DFT results

crystal	symmetry	method	Co 3d partial density of states at the Fermi level per eV per Co atom	Ni 3d partial density of states at the Fermi level per eV per Ni atom	Zn 3d partial density of states at the Fermi level per eV per Zn atom
orthorhombic CoNi5Zn6	Cmmm	r2SCAN meta-GGA	0.54	0.33	0.011